DFT results

Crystal & System & Theory & Remark & Average bond length in cation layer 1 from the positive polar surface [Å] & Average bond length in cation layer 2 from the positive polar surface [Å] & Average bond length in cation layer 3 from the positive polar surface [Å] & Average bond length in cation layer 4 from the positive polar surface [Å] & Average bond length in cation layer 5 from the positive polar surface [Å] & Average bond length in cation layer 6 from the positive polar surface [Å] \\
\hline
polar o-phase (Pca21) Hf$_{0.5}$Zr$_{0.5}$O$_{2}$ (011) film with 16 layers of metal ions and vacuum on both sides & P ∥ c, alternating Hf/Zr planes, unpassivated & r2SCAN+rVV10 & not checked against measurements; it may have no barrier to the lower form; only metastable & 2.077 & 2.144 & 2.111 & 2.125 & 2.124 & 2.125 \\